BSE on r2SCAN predicts that CdSbS2Br [C2/m] has a linear dichroism at the S 1s absorption edge of 0.49 Mb and an energy of the first S K-edge peak below the conduction band minimum (BSE) of 0.0 eV.
BSE on r2SCAN gives orthorhombic Ag1 K2 Nb1 S4 [Fddd] a linear dichroism at the S 1s absorption edge of 0.06 Mb and an energy of the first S K-edge peak below the conduction band minimum (BSE) of 1.6 eV.
BSE on r2SCAN gives orthorhombic PdS2 a linear dichroism at the S 1s absorption edge of 0.18 Mb and an energy of the first S K-edge peak below the conduction band minimum (BSE) of 0.2 eV.
BSE on r2SCAN predicts that tetragonal Ba2 Hf1 S4 [I4/mmm] has a linear dichroism at the S 1s absorption edge of 0.08 Mb and an energy of the first S K-edge peak below the conduction band minimum (BSE) of -1.1 eV.